Q: What does r2SCAN+rVV10 give for initially bare amorphous Al2O3, after replacing 5.4 O per nm² by S (1.11 nm² cell) (remark: a rebuilt layer, which a real surface needn't reach; one patch of a glass that a learned potential made)?
A: The mean Bader charge of added S bonded to 2 Al is -1.54 e and the mean S-Al bond length for added sulfur bonded to 2 Al is 2.187 angstrom.

Task: estimate the G0W0@ωB97X-D3(BJ)//ωB97X-D3(BJ) result for gaseous SbH2Me (name: dihydrido(methyl)antimony) (remark: not checked against measurements).
Answer: vertical ionization energy from occupied level 2 (counted from the HOMO, degenerate levels as one) 11.4 eV, vertical ionization energy from occupied level 3 (counted from the HOMO, degenerate levels as one) 11.9 eV, vertical ionization energy from occupied level 4 (counted from the HOMO, degenerate levels as one) 14.5 eV, vertical ionization energy from occupied level 5 (counted from the HOMO, degenerate levels as one) 17.9 eV and vertical ionization energy from occupied level 6 (counted from the HOMO, degenerate levels as one) 22.6 eV

Q: What does LAK on r2SCAN geometries give for W-doped Zn2SnO4 (P4122) with 3.12% of the Zn sites substituted (7.7×10²⁰ cm⁻³) (ordered neutral dopants, site CN = 6 (O neighbors), undoped-host lattice (r2SCAN), site sym. 2, w/o SOC) (remark: the same calculation in HSE06 missed its lab check)?
A: The increase in the optical gap ΔEg,opt (undoped host, rigid bands, equal electron density) is 0.942 eV, the optical effective mass m*_opt from rigidly filling the undoped host's conduction band with as many electrons is 0.400 m₀ and the unscreened plasma frequency ħω_p (rigid-band model of the undoped host, same electron density) is 1.63 eV.

Task: estimate the GGA-PBEsol result for a perovskite cell of 8 SrTiO3 units with co-substitution of 1 Sr by Ba and 1 Ti by Zr (one quasi-random cell, stress-free, space group R3, pseudocubic axes a ≤ b ≤ c) (remark: the same calculation in r2SCAN+rVV10 missed its lab check; the cell is polar, so this may be a frozen ferroelectric's response; omits the quantum motion that keeps real SrTiO3 non-polar).
Answer: soft phonon frequency for polarization along a 82 cm^-1, frequency of the soft mode polarized along b 82 cm^-1, soft-mode frequency along the c axis 82 cm^-1, a-axis soft-mode contribution normalized to the a-axis ionic dielectric constant 0.11, proportion of the ionic dielectric response along b arising from the soft phonon 0.11 and Δε_soft/ε_ion along c 0.11

Task: estimate the PBEsol ΔSCF on r2SCAN+rVV10 geometries result for a C atom (in C2H5Zn; bonded to 3 H and C) of the adsorbed product of the step O-H* + ZnEt2 → O-ZnEt* + C2H6 on (OH + H)/GaAs(110) (one Ga-OH bond per top Ga, one As-H bond per top As) (adsorbate coverage of 0.74 per nm²) (remark: its lab check passed, but had no case like this; the surface is metastable, as it has a lower form; the product may have lower forms).
Answer: C 1s core ionization energy (relative to the vacuum level of the surface with no adsorbate, calibrated using one experimental peak) 289.26 eV

Task: estimate the ωB97M-V//ωB97X-D3(BJ) result for the reaction RuOF4(g) + SiH2Cl2(g) → RuO(SiHCl2)F3(g) + HF(g) (remark: not checked against measurements).
Answer: enthalpy barrier at 298 K with respect to the free reactants on the singlet potential energy surface 132.6 kJ mol⁻¹

Q: What does HSE06 ΔSCF on r2SCAN+rVV10 geometries give for a surface O atom (bonded to H and Zr; accepting an H bond from N, accepting an H bond from O; 0.4 Å above the adsorbate-free surface's top heavy atom) beside intact adsorbed NH3 on hydroxylated monoclinic ZrO2(-111), with 4.5 bridging OH per nm² (coverage 0.75 per nm²) (remark: its lab check passed, but had no case like this; a bond of the surface opens)?
A: The O 1s core ionization energy (relative to the vacuum level of the surface with no adsorbate, calibrated using one experimental peak) is 535.45 eV and the ΔEB(O 1s) relative to the substrate line is 0.82 eV.

Q: What does ωB97X-D3(BJ) give for the reactant complex of the gas-phase protolysis Ir(acac)(cod) + (CH3)3CNH2 → Ir((CH3)3CNH)(cod) + Hacac (singlet; Hacac: acetylacetone (enol), acac: acetylacetonate, cod: 1,5-cyclooctadiene)?
A: The H-O bond distance (bond that forms during the reaction) is 2.50 angstrom and the Mayer bond order for the hydrogen–oxygen bond established in the course of the reaction is 0.00.

Task: estimate the result of a mean-field microkinetic model on optB88-vdW//rev-vdW-DF2 (worse than guessing on published processes) for Ti(N(CH3)2)4/SiH2I2 thermal ALD of TiSi on the Si-terminated TiSi(210) surface (axes b < c < a) (doses: 10 Pa for 2 s then 100 Pa for 10 s, with 5 s purges) (remark: this model missed its lab check; growth from the precursor alone may be false; the model has no sink for the precursor's carbon, so any that stays limits growth; some by-products' volatility is assumed; saturation is unsure, as dense layers rebuild the surface; self-limited growth, off the film's composition; the amount may depend on the film's assumed reach; the precursor alone deposits more if its residues can form a compound).
Answer: net per-cycle Si growth at 400 °C 14 atoms/nm² and net per-cycle Ti growth at 400 °C 7.2 atoms/nm²

Task: estimate the r²SCAN result for a Zn atom (bonded to 4 O; 3.58 Å from the defect) at an O vacancy holding one H (charge +1; as H on metal; the missing O was bonded to 1 Ga and 2 Zn; nearest metals Ga at 1.8 Å, Zn at 1.9 Å, Zn at 2.4 Å, Zn at 3.3 Å and Zn at 3.4 Å) in gallium zinc oxide (amorphous, 1 Ga per 2 Zn) (remark: such values missed their lab check; a learned potential made the glass).
Answer: electric quadrupole interaction constant C_Q(⁶⁷Zn) -24.1 MHz and ηQ 0.63

Task: estimate the HSE06 on r2SCAN geometries result for a Zn atom (neighbours O at 1.97, 1.97 and 2.03 Å; H at 1.61 Å; nearest metal Zn at 2.76 Å; 1.61 Å from the defect) at interstitial H (charge -1; as H on metal; nearest metals Zn at 1.6 Å, Zn at 1.7 Å, Ga at 3.3 Å, Zn at 3.4 Å and Zn at 3.5 Å) in gallium zinc oxide (amorphous, 1 Ga per 5 Zn) (remark: such values missed their lab check; a learned potential made the glass; usually not the lowest form at this charge; includes a lasting rearrangement of the glass).
Answer: electric quadrupole interaction constant C_Q(⁶⁷Zn) 24.3 MHz and ηQ 0.65

Task: estimate the r2SCAN-D4//ωB97X-D3(BJ) result for the gas-phase protolysis Mo((CH3)3CN)2(N(CH3)2)2 + CH3CH(CH3)OH → Mo(CH3CH(CH3)O)((CH3)3CN)2(N(CH3)2) + HN(CH3)2 (remark: the same calculation in ωB97M-V missed its lab check on transition metals' reaction enthalpies).
Answer: ΔH of reaction at 298 K -35.8 kJ mol⁻¹

Q: What does GGA-PBEsol give for the band of the bend of CH bonded to two C and Hf (the 2nd highest in wavenumber of 6 such; one mode per cell) at the reacting site before the step O-Hf(C5H5)(NMe2)(OH)* + H2O → O-Hf(C5H5)(OH)2* + HNMe2 (earlier: HfCp(NMe2)3 binds at O-H and loses NMe2 as HNMe2, then H2O replaces the grafted group's NMe2 with OH, releasing HNMe2) on OH-terminated α-cristobalite SiO2(101) with 4.9 single Si-OH groups per nm² (1.6 nm² supercell) (remark: such values missed their lab check in r2SCAN+rVV10)?
A: The harmonic frequency is 1227 cm^-1.

Q: What does transition-state theory on r2SCAN+rVV10 give for the etch step (*Ge)GeF3 + HF(g) → *GeH + GeF4(g) (HF breaking the last Ge-Ge back bond) on Ge(111) surface with each topmost Ge atom bonded to one H atom (1.25 nm² supercell) (remark: this method missed its lab check on barriers)?
A: The log10 reaction rate (s⁻¹ per free site, from gas, 1 Torr, 25 °C) is -22.9, the log10 reaction rate (s⁻¹ per free site, from gas, 1 Torr, 250 °C) is -12.0, the log10 reaction rate (s⁻¹ per free site, from gas, 1 Torr, 600 °C) is -6.1, the base-10 logarithm of the first-order rate constant in s⁻¹ for reaction of the adsorbed reactant at 25 °C is -19.3, the base-10 logarithm of the first-order rate constant in s⁻¹ for reaction of the adsorbed reactant at 250 °C is -5.9 and the base-10 logarithm of the first-order rate constant in s⁻¹ for reaction of the adsorbed reactant at 600 °C is 1.2.

Q: What does r2SCAN + T-matrix and Boltzmann transport give for Cr on Al's site in wurtzite AlN [P63mc] (charge -1, 4 unpaired electrons, no free-carrier scattering, 1e20 defects/cm³) (remark: this method missed its lab check on dopants that give free carriers; the defect's scattering is probably a little low; leaves out scattering by the defect's spin or reorientation)?
A: The in-plane (⊥ c) lattice thermal conductivity at room temperature is 134 W/m-K and the lattice contribution to the thermal conductivity in the c direction at room temperature is 139 W/m-K.

Q: What does optB86b-vdW on r2SCAN geometries give for Sb on O's site in IrO2 [P42/mnm] (remark: not checked against measurements)?
A: The E_sol(Sb) vs. bulk Sb and O2 is 7.35 eV.

Q: What does r2SCAN on r2SCAN+rVV10 geometries give for an F atom (in F4W; bonded to W; F-W 1.85 Å) of the adsorbed product of the step WF5* → WF4* + F* (earlier: WF6 dissociates at its bond to F) on bare monoclinic HfO2(-111) (coverage 0.76 per nm²) (remark: the product may have lower forms; less sure, as electrons probably drifted into a level that the hole pulls down)?
A: The Bader charge of F with the core hole (hole charge included) is 0.06 e and the ΔN_Bader of the adsorbate (core-hole state minus ground state, overestimates charge transfer) is 0.40.

Q: What does r2SCAN+rVV10//rev-vdW-DF2 give for BH2 on the Rh(211) surface at a hexafluoroacetylacetonate precoverage of 1.7 nm⁻² (1.78 nm² cell, hfac: hexafluoroacetylacetonate) (remark: the same calculation in rev-vdW-DF2 missed its lab check on clean surfaces; the layer has a lower arrangement that the search missed; the search may have missed a lower arrangement of the layer; the slab's lower magnetic state isn't used)?
A: The energy of formation from BH3(g) and H2(g) is -2.73 eV.

Q: What does LAK on r2SCAN geometries give for an O atom (bonded to 2 In and 1 Zn; 2.97 Å from the defect) at an O vacancy holding one H (charge -1; as H on metal; the missing O was bonded to 1 In, 2 Ga and 1 Zn; nearest metals Zn at 1.9 Å, Ga at 1.9 Å, In at 2.5 Å, Ga at 2.9 Å and Ga at 3.1 Å) in InGaZnO4 with an amorphous structure (remark: such values missed their lab check; a learned potential made the glass; it may ionize in a larger cell; metals trap two of the electrons, and in HSE06 such forms are almost never as stable as charge +1; includes a lasting rearrangement of the glass)?
A: The ¹⁷O NMR quadrupolar coupling parameter C_Q is 4.56 MHz.

Q: What does LAK on r2SCAN geometries give for a Zn atom (bonded to 4 O; 2.44 Å from the defect) at interstitial H (charge -1; as a hydroxyl; nearest metals Zn at 2.4 Å, Zn at 2.4 Å, In at 2.6 Å, Zn at 2.7 Å and In at 2.9 Å) in indium zinc oxide (amorphous, 1 In per 5 Zn) (remark: such values missed their lab check; a learned potential made the glass; it may ionize in a larger cell; metals trap two of the electrons, and in HSE06 such forms are almost never as stable as charge +1; the sign means little, as η is near 1)?
A: The electric quadrupole interaction constant C_Q(⁶⁷Zn) is -18.7 MHz.

Task: estimate the r²SCAN result for the W-Pt compound WPt2 [Immm, #71] (remark: not checked against measurements).
Answer: spin-summed Fermi surface area 34.5 Å⁻², average Fermi velocity 6.70 ×10⁵ m/s and N(EF) 0.559 states/(eV atom)

Q: What does GGA-PBEsol give for Al diffusion along the (10-12)[1-210] symmetric tilt grain boundary in hcp Ru (remark: the same calculation in r2SCAN missed its lab check; may depend on the cell's width)?
A: The change in diffusion activation energy from bulk to boundary (direction of lowest activation energy) is -1.26 eV and the Ea,gb(min) − Ea,bulk + ΔE_seg is -1.87 eV.

Q: What does r2SCAN+rVV10 give for the (0001) surface of GaN with an F : top-Ga ratio of 3 : 4, loaded with 7.6 HF/nm² (surface unit cell of 1.05 nm²) (remark: a rebuilt layer, which a real surface needn't reach; the polar slab has an unscreened field)?
A: The q_N from Bader analysis before modification, averaged over surface N that will bond to 1 added H is -1.67 e, the mean Bader charge of surface N bonded to 1 added H, after modification is -1.48 e, the mean d(N–Ga) of intact back bonds, pre-modification, surface N receiving 1 added H is 1.911 angstrom and the final mean length of surviving N–Ga back bonds at surface N coordinated by 1 added H is 1.949 angstrom.

Q: What does HSE06 at r2SCAN's lattice give for C on P's site next to P on In's site in zinc-blende InP [F-43m] (charge +1, C3v symmetry, local vibrational mode: the 3rd highest of 8 found about its light atoms) (remark: further local modes may be missing; may lie within the host's longitudinal optical band)?
A: The harmonic mode frequency ω (64-site supercell, Brillouin zone sampled at one point) is 355 cm^-1.

Task: estimate the RPBE on r2SCAN geometries result for the recoil ejection of Cl from the surface of H-passivated Si(111) (initially one H per top-layer Si) with HCl added at a coverage of 3.5 nm⁻² (momentum imparted along the outward normal to the topmost atom, Cl, held to the surface by 1 Cl-Si bond, 1.15 nm² surface cell at 0 K) (remark: the same calculation in r2SCAN missed its lab check on differences between elements' cohesive energies).
Answer: unrelaxed binding energy of Cl (cost of removal as a neutral atom, all atoms fixed) 4.07 eV

Task: estimate the rev-vdW-DF2 result for the reaction CH2CCH* → CH2* + CHC* on Hf/N-terminated HfN(100).
Answer: breaking C–C bond length in the transition state 2.18 angstrom, magnitude of the imaginary frequency at the transition state in the rigid-slab approximation 259 cm^-1, q_Bader(ads) at the TS -1.67 e and zero-point energy correction to the forward activation energy -0.09 eV

Task: estimate the HSE06 result for a missing O atom near the interface of noncrystalline SiO2 with the β-Ga2O3(-201) surface (0.4 Å deep in the a-SiO2 layer measured from interface 2, bonded to 2 Ga and 1 Si) (remark: one site in one model).
Answer: net magnetic moment (spin only) in charge state 0 0.00 μ_B and minimum gallium–gallium separation across the vacancy in the 0 charge state 3.39 angstrom

Q: What does a mean-field microkinetic model on optB88-vdW//rev-vdW-DF2 (worse than guessing on published processes) give for the Cp2MoCl2/B2H6 thermal ALD process for Mo on a Mo(110) surface (doses: 10 Pa for 2 s then 100 Pa for 10 s, with 5 s purges) (remark: this model missed its lab check; the precursor already loosens a ligand as it lands; the model has no sink for the precursor's carbon, so any that stays limits growth; no growth of Mo, with solid B favoured; that may be false, as this functional puts deposition too far uphill)?
A: The net per-cycle Mo growth at 200 °C is 0.00 atoms/nm², the net per-cycle Mo growth at 300 °C is 0.00 atoms/nm² and the net per-cycle Mo growth at 400 °C is 0.00 atoms/nm².

Task: estimate the HSE06 result for a S–Be defect pair (S_C–Be_Si) in 4H-SiC [P63mc, #186] (4H polytype, charge +1, spin 1/2, on the hexagonal site of Si and the quasi-cubic site of C, about C1 symmetry, nucleus: Si with 4 C at 1.87 to 1.89 Å, 1.87 Å from the atom with the most spin, the higher in isotropic coupling's size of 2 such).
Answer: Voronoi spin population of the atom 0.003 electrons, s-orbital spin population in the atom's PAW sphere -0.003 electrons, integrated p spin density inside the atomic PAW sphere -0.005 electrons and d-projected spin magnetization within the atom's PAW sphere 0.009 electrons

Q: What does TASK on r2SCAN geometries give for cubic BN (F-43m) with Si on 1.56% of the N sites (1.3×10²¹ cm⁻³) (periodic array of neutral dopants, at the undoped r2SCAN lattice, site symmetry 3m, no spin-orbit coupling) (remark: not checked against measurements; another form is close in energy, and other methods may prefer it)?
A: The Si-projected weight of the conduction-band edge is 2.2 % and the exchange splitting of the conduction band minimum (minority minus majority spin) is 0.028 eV.

Task: estimate the PBEsol on HSE06 geometries result for an O vacancy with added Cl (charge +1; 1.5 Å into the amorphous InGaZnO4 from the interface; nearest its centre are Cl at 0.0 Å, In at 2.6 Å and In at 2.6 Å) in a stack of amorphous InGaZnO4 with an amorphous SiO2 overlayer (remark: atoms' shifts narrowly missed their lab check; one small model of the interface).
Answer: mean initial-state O 1s core-level shift (CLS) in binding energy due to the defect for 2 atoms at 3.4 Å from its centre (higher in value of 2 inequivalent sets there) 0.45 eV, defect-induced initial-state Zn 2p core-level shift for one atom 3.4 Å from the defect center 0.21 eV and defect-induced initial-state O 1s core-level shift for one atom 3.6 Å from the defect center 0.50 eV

Q: What does LAK on r2SCAN geometries give for an O atom (bonded to 1 In and 3 Zn; 2.31 Å from the defect) at an O vacancy (charge 0; the missing O was bonded to 1 Ga and 3 Zn; nearest metals Zn at 1.2 Å, Ga at 1.9 Å, Zn at 2.3 Å, Zn at 2.6 Å and Zn at 3.6 Å) in amorphous In-Ga-Zn-O (In:Ga:Zn = 2:1:2) (remark: such values missed their lab check; a learned potential made the glass)?
A: The ¹⁷O NMR quadrupolar coupling parameter C_Q is 2.12 MHz.